First-principles data

PBEsol ΔSCF on r2SCAN+rVV10 geometries gives a Si atom (in F3Si; bonded to 3 F, and to O of the surface) of reacted SiF4 (split into F3Si (on Ga and O) and F (on Ga)) on bare (010)-oriented β-Ga2O3 surface (coverage = 0.73/nm2) (remark: not checked against measurements; the surface is metastable, as it has a lower form; other products may be lower) a Si 2p3/2 chemical shift referenced to the silicon atom bonded to 4 F in the free SiF4 molecule of -1.65 eV.